Calculated properties

DFT-r2SCAN gives the Zn_N defect in Ta2N in P-31m, #162 (the lowest of the inequivalent sites) (remark: not checked against measurements) a solution energy (against bulk Zn and N2) of 6.74 eV.
r²SCAN+rVV10 gives the etch step (*Si)GeI3 + H2O(g) → *SiH + GeI3(OH)(g) (H2O breaking the last Ge-Si back bond) on Si(111), with one H on each top Si atom (1.15 nm² cell) a change in the cell's outward dipole (after the step, with any gaseous product gone, from the surface before the step) of 0.32 e Å.
harmonic transition-state theory on RPBE//rev-vdW-DF2 predicts that the reaction CHCHCHCHCCHCH* → CHCHCHCHC* + C2H2* on Al/Cu-terminated η2-CuAl(001) (axes b < c < a) (remark: the surface itself rearranges; only an estimate, as no saddle converged) has a log10 of the forward rate constant in s⁻¹ (200 °C) of -7.0, a log10 of the forward rate constant in s⁻¹ (300 °C) of -3.4, a log10 of the forward rate constant in s⁻¹ (400 °C) of -0.8 and a log10 of the backward rate constant in s⁻¹ (300 °C, per site at unit coverages) of -3.9.
r²SCAN+rVV10 predicts that the band of the in-plane vibration of H bonded to three Mo (mixed with the up-and-down vibration of H bonded to three Mo; 2 modes per cell) at the reacting site before the step SiH3* → SiH2* + H* (earlier: SiH4 dissociates at its bond to H) on bare Mo(110) (1.1 nm² cell) (remark: not checked against measurements) has an infrared intensity (per cell, field normal to the surface) of 0.1 km/mol.